Simulation summary

Task: estimate the GFN1-xTB (tight binding) result for Sn1 Ti17 (space group #191) (dopants on nearby sites).
Answer: interaction energy of the pair (negative for attraction) -0.960 eV

Q: What does mBEEF give for the Sc3 Se1 Si1 (0 0 1) surface (space group #11) (15.1 Å thick film)?
A: The work function is 3.15 eV.